At the r2SCAN level, the Pb$_{\mathrm{In}}$ defect (site 1 of 5) in In$_{5}$AlN$_{4}$As$_{2}$ [P3m1, No. 156] (1 out of 15) shows a lattice parameter along the a axis of 3.638 Å, a unit-cell edge length c of 19.25 Å, an average nearest-neighbor distance at the doped site of 2.658 Å and a change in cell volume per atom of 0.461 %.

At the r2SCAN level, the Si$_{\mathrm{In}}$ defect in V$_{4}$InAlC$_{2}$ [P$\bar{6}$m2, No. 187] (1 out of 4) shows a lattice parameter along the a axis of 2.938 Å, a unit-cell edge length c of 13.15 Å, a mean dopant-site bond length (CN = 12) of 2.863 Å and a change in cell volume per atom of -2.046 %.